DFT results

r2SCAN run on α-quartz O2Si (P3221), complex of Al on the Si site and Mg on the Si site (Al_Si–Mg_Si), ground-state configuration in each charge state (remark: the pair may not be bound; the supercell may bias an open shell's anisotropy; not checked against measurements) finished: lowest principal value of the defect elastic dipole, q = -2, Fermi energy at the valence-band maximum (expansion positive) = 1.5 eV, second-largest principal value of the elastic dipole tensor Pij at q = -2 with the Fermi level at the valence band edge (positive sign for expansion) = 4.5 eV, elastic dipole tensor, max. principal value (q = -2, EF at VBM, > 0 for expansion) = 9.5 eV